Computed values

At the r2SCAN+rVV10 level, a Cl atom (bonded to 3 Co of the surface; one of 3 alike) of reacted Si2Cl6 (split into Cl3Si2 (on Co) and 3 × Cl (on Co)) on clean Co(0001) (coverage 1.19 per nm²) (remark: other products may be lower) shows a shortest bond length Cl-Co (to the surface) of 2.26 Å, a longest bond length Cl-Co (to the surface) of 2.50 Å and a height above the adsorbate-free surface's top heavy atom of 2.0 Å.